{"compound": "low-density a-InGaZnO4 (ρ = 5.24 g/cm³)", "system": "H atom (neighbours Ga at 1.57 Å (which has 4 O); nearest O at 2.70 and 2.79 Å) at an O vacancy holding one H (charge -1; as H on metal; the missing O was bonded to 2 Ga and 1 Zn; nearest metals Zn at 1.5 Å, Ga at 1.7 Å, Ga at 2.1 Å, In at 3.3 Å and In at 3.8 Å)", "method": "LAK on r²SCAN geometries", "remark": "such values missed their lab check, which had only other elements; a learned potential made the glass; metals trap two of the electrons, and in HSE06 such forms are almost never as stable as charge +1", "²H C_Q [MHz]": 0.073, "asymmetry parameter η of the electric field gradient tensor": 0.06}
{"compound": "an adlayer of C6H6 on Ru(10-15)", "system": "1.69 nm² cell", "method": "rev-vdW-DF2", "remark": "at best metastable in rev-vdW-DF2; a forced packing, past saturation", "electron work function at a surface coverage of 3.5 nm⁻² [eV]": 3.44, "Bader net charge per adsorbed species (mean) at 3.5/nm² [e]": -0.43}
{"compound": "a Si dangling bond (backed by three N) near the interface of Si3N4 on the polar faces of GaN", "system": "1.0 Å into the amorphous Si3N4 from interface 2, the N face, (000-1), of GaN against Si3N4, total charge 0, reaction: Si-H → bare Si + H on a nearby anion", "method": "RPBE", "remark": "one path at one site in one model; the bonds that change differ from those named; not checked against measurements", "energy barrier from the initial state to the transition state [eV]": 1.81, "reverse barrier [eV]": 0.47, "reaction energy [eV]": 1.34}
{"compound": "gas-phase reaction RuCp2 + Si(OH)(NH2)3 → Ru(OSi(NH2)3)Cp + CpH", "system": "second reactant: a molecular model of a silanol on nitride; surface modeled: silicon nitride", "method": "ωB97M-V//ωB97X-D3(BJ)", "remark": "not checked against measurements; the new group bends back onto the metal, which a surface may not allow", "reaction enthalpy ΔH_r (298 K) [kJ mol⁻¹]": 201.1, "Δ_rG(100 °C, 1 bar) [kJ mol⁻¹]": 192.6, "Δ_rG(200 °C, 1 bar) [kJ mol⁻¹]": 191.2, "Δ_rG(300 °C, 1 bar) [kJ mol⁻¹]": 190.0, "Δ_rG(400 °C, 1 bar) [kJ mol⁻¹]": 189.1}